Compound & Space group & Case & experiment & Theory & Remark & Result \\
\hline
SbPSeS₂ & No. 14 & - & - & r²SCAN+D4 & - & D_calc 3.84 g/cm³; E_hull (compound itself excluded from the hull) 55 meV atom⁻¹ \\
Sb8Te & C2/m & (10-1) surface & - & r²SCAN+rVV10 & - & WF 4.23 eV \\
KErTe2 & R-3m & - & - & hybrid DFT (HSE06) & 4f levels left out & calculated bandgap 1.95 eV \\
ZnSn₃O₇ & No. 10 & (103̄) surface & - & DFT (r2SCAN) & - & γ_surf 1.11 J/m2 \\
MgVSi₂O₆ & No. 15 & - & - & r²SCAN+U & - & volume 10.3 Å³/atom \\
RbIn₃Mo₁₂Se₅S₇ & No. 6 & - & - & r²SCAN+rVV10 & - & calculated bandgap 0.00 eV \\
Rb₂YPd₅As₂ & No. 63 & - & - & DFT (r2SCAN) & - & bulk modulus K 35 GPa \\
Ti₅CN₃ & No. 1 & - & - & DFT (r2SCAN) & - & modulus of rigidity (G) 148 GPa; Young's modulus 367 GPa \\
BaCdSiTe₄ & No. 125 & - & - & hybrid DFT (HSE06) & - & calculated bandgap 1.74 eV \\
Li3LaSb2 & P-3m1 & start: r²SCAN & - & G₀W₀@r²SCAN & - & smallest direct energy gap from single-shot GW with r²SCAN orbitals and eigenvalues 1.22 eV; direct QP gap minus fundamental QP gap (G_0W_0 from r2SCAN) 0.82 eV \\
Na₂Tb₃Mg₂Zr₂B₈ & No. 164 & - & - & DFT (r2SCAN) & - & ΔH_f -0.58 eV atom⁻¹ \\
CsBeSiH5 & P21/c & - & - & DFT (r2SCAN) & - & bulk modulus K 8 GPa \\
CsTaAs2O6 & Cm & - & - & DFT (r2SCAN) & - & D_calc 5.13 g/cm³; cohesive energy 5.22 eV atom⁻¹ \\
Y₆GeTe₅ & No. 164 & (011̄4) surface & - & DFT (r2SCAN) & - & non-dissociative H₂ adsorption energy with the r2SCAN functional -0.19 eV \\
aluminum titanate & No. 9 & (001) surface & - & DFT (r2SCAN) & may be polar & γ_surf 1.68 J/m2 \\
Li₄₇TcO₂₄ & No. 6 & - & - & hybrid DFT (HSE06) & - & calculated bandgap 2.65 eV \\
LiMg₂AlTe₄ & No. 121 & - & - & r²SCAN+rVV10 & - & ΔH_f -0.92 eV atom⁻¹ \\
Pt₂ZnAl & No. 139 & - & - & DFT (r2SCAN) & - & modulus of rigidity (G) 79 GPa; Young's modulus 211 GPa \\
calcium strontium orthosilicate & No. 14 & (100) surface & - & DFT (r2SCAN) & - & γ_surf 0.91 J/m2 \\
Mg11CdSb6N18 & P1 & - & - & DFT (r2SCAN) & - & modulus of rigidity (G) 63 GPa; Young's modulus 161 GPa \\
Li₂CaMg₂ON₂ & No. 166 & (101̄7) surface & - & r²SCAN+rVV10 & - & γ_surf 1.25 J/m2 \\
bixbyite-type iron(III) oxide & - & - & band gap = 1.9 eV (β) & hybrid DFT (HSE06) & - & calculated bandgap 3.08 eV \\
Ba₂Ti₂Si₃O₁₂ & No. 198 & - & - & DFT (r2SCAN) & - & ΔH_f -3.23 eV atom⁻¹ \\
LiSnN & P63mc & (10-12) surface & - & r²SCAN+rVV10 & may be polar & γ_surf 0.79 J/m2 \\